1. Ni4SiGe3 (Pm, No. 6), ε_[010] = +2%, uniaxial: r2SCAN meta-GGA D(E) averaged from about 0.2 eV below to about 0.2 eV above EF 0.290 states/eV per atom, uniaxial stress (tension positive) 2.083 GPa
2. Mn3Al (I4/mmm, No. 139), same cell size and shape as Mn3Ga: GGA-PBE total magnetic moment per atom 0.40 μB per atom
3. spinel cadmium aluminate: GGA-PBE atomic volume 10.9 Å3/atom
4. GaAl3P2Sb2 (P-4m2, No. 115), (001) biaxial strain, ε = +1%: GGA-PBE strain component in the direction normal to (001) -0.998 %
5. Co8Si3Ge (Pm, No. 6), without spin polarization: r2SCAN meta-GGA D(E) averaged from about 0.4 eV below to about 0.4 eV above EF 0.889 states/eV per atom
6. SiGe3C4 (P-43m, No. 215): GLLB-SC calculated band-gap energy 2.84 eV
7. Fe6AlBiN2 (Fm-3m): GGA-PBEsol atomic volume 11.3 Å3/atom
8. vanadium carbide (VC) (Fm-3m, No. 225), same cell size and shape as TaC: vdW-DF-cx D(E) averaged from about 0.2 eV below to about 0.2 eV above EF 0.794 states/eV per atom, mean Fermi speed 3.572 10⁵ m/s, G_Hill 106.5 GPa, Hill Young's modulus EH 239.1 GPa, C11 201.1 GPa, C12 57.61 GPa; vs expt.: unstrained VC (cubic, Fm-3m): Young's modulus 430 GPa
9. Ni3Zn (Pm-3m, No. 221), same cell size and shape as Ni3Si: DFT-LDA C12 254.4 GPa, C44 150.9 GPa, largest atomic spin magnetic moment 0.390 μB, Poisson's ratio (Voigt–Reuss–Hill average) 0.356, speed of sound (longitudinal, polycrystalline) 6.353 km s⁻¹, transverse elastic wave velocity in the polycrystal 3.007 km s⁻¹
10. BaFeCoAs2 (I-4m2, No. 119), (001) biaxial strain, ε = +2%: GGA-PBE D(E) averaged from about 0.2 eV below to about 0.2 eV above EF 0.633 states/eV per atom, elastic strain energy 6.825 meV per atom, mean in-plane stress (negative in compression) 2.665 GPa
11. NbTaN2 (P-6m2, No. 187): SCAN (remark: doubtful: it includes the strain energy of another functional's geometry) formation enthalpy -1.26 eV/atom
12. Li3Zn2 (R-3m, No. 166): PW91 D(E) averaged from about 0.2 eV below to about 0.2 eV above EF 0.338 states/eV per atom